Zr2MoO6 (C2/m) by HSE06 => calculated electronic band gap 1.75 eV
tetragonal In2Se2S (I4_1md) by r2SCAN => magnetic moment 0.00 μ_B/atom